formula; symmetry; case; functional; ΔHf [eV atom⁻¹]
tetragonal Cu2AlBS4; I-4, no. 82; -; hybrid DFT (HSE06); -0.71
orthorhombic Pr13In4As10; Immm, no. 71; -; r2SCAN+rVV10; -1.46
triclinic TiB4O2N4; P-1, no. 2; -; r2SCANh; -1.90
trigonal CoNi2Ga3; P-3m1, no. 164; NM calculation; DFT (r2SCAN); -0.27
La5Al3Ti3O18; C2/m; -; hybrid DFT (HSE06); -3.42
Gd12Al16Si3O48; R3; -; DFT (r2SCAN); -3.46
SnGe8As; P-3m1; -; r2SCAN+rVV10; 0.01
triclinic Ca9Cd2CoZr12O36; P1, no. 1; -; DFT (r2SCAN); -3.35
monoclinic Cu3O4; C2/c, no. 15; -; r2SCAN+U+rVV10; -0.54
Na4AgCl6; Cc; -; r2SCAN+rVV10; -1.67
tetragonal BaSrZnGaPO3; P4/nmm, no. 129; -; HSE06+D3; -2.07
monoclinic UZr3C4; P2/c, no. 13; -; DFT (r2SCAN); -0.84